Computed values

| Compound | Functional | Remark | Result |
|---|---|---|---|
| InSb0.75As0.25/InSb0.5625As0.4375, strained to InSb0.75As0.25 (001) | HSE06 + SOC | a layer has next to no gap | electron barrier from the first layer into the second -0.089 eV; hole barrier from the first layer into the second 0.050 eV; computed first layer's gap -0.051 eV; computed second layer's gap -0.090 eV |
| SiGe (001)/TaNi3 interface | r2SCAN meta-GGA | - | interface energy 0.66 J/m² |
| Pnnm CaCl2(010) on Pm-3m Ca3PN(100) | r2SCAN+rVV10 | - | work of separation 0.91 J/m²; shortest distance across 2.14 Å; interface dipole 1.09 eV |
| ZnTe (001)/PdSn4 interface | r2SCAN meta-GGA | - | interface energy 0.55 J/m² |